Simulation summary

r2SCAN+D3(BJ)-ATM gives trigonal Al3 Ca3 Sn2 Zn1 (#157) a DOS within ~0.4 eV of EF of 0.318 states/eV per atom.

GFN1-xTB (tight binding) predicts that monoclinic Al1 As2 Ga5 P4 (#6) has a Hill shear modulus of 32.80 GPa, a VRH-averaged elastic modulus E of 84.30 GPa, a VRH Poisson's ratio of 0.285 and a hardness (Vickers, empirical estimate) of 4.952 GPa.